DFT results

monoclinic Y(SeO3)F (P2_1/c), at 600 K; r²SCAN; lattice contribution to the thermal conductivity parallel to a 2.0 W/(m·K); phonon thermal conductivity along b 1.6 W/(m·K); lattice thermal conductivity along the c axis 1.6 W/(m·K)
tetragonal ordered Ba0.5Sr0.5Te (P4/mmm), at 600 K; r2SCAN+rVV10; phonon frequency below which 50% of the heat is carried 49 cm⁻¹; phonon frequency below which 90% of the heat is carried 78 cm⁻¹
monoclinic Ag3PtF7 (Cm); r²SCAN; powder d_eff 8.85 pm/V; largest nonlinear optical coefficient d with fundamental and second harmonic polarised in the same direction 20.2 pm/V; Miller's rule coefficient Δ 0.471 pm/V
orthorhombic Sn4OF6 (P2_12_12_1); r²SCAN; average LO phonon energy 37 meV
monoclinic SiTe2 (P2_1/c); r2SCAN+rVV10; average self-force constant of Si 187 N/m; average self-force constant of Te 110 N/m
Y2SiCl2 (P-3m1), at 300 K; r2SCAN+rVV10; cubic anharmonic force as a percentage of the harmonic force at classical thermal displacements 20; 4ph percentage of the scattering rate of heat-carrying modes 7; coherence contribution to lattice thermal conductivity in percent 1
hexagonal Sr3(BO3)As (P6_3/mmc), at 300 K; r²SCAN; median mean free path (MFP) of heat-conducting phonons 22 nm; median group velocity v_g of the heat carriers 2.5 km/s; median lifetime of the phonons responsible for heat conduction 8.9 ps
orthorhombic CsHoSiS4 (P2_12_12_1), at 300 K; r2SCAN+rVV10; median speed of the phonons responsible for heat conduction along the hardest heat-flow direction 1.1 km/s; τ_median of heat carriers along the axis of smallest κ 14 ps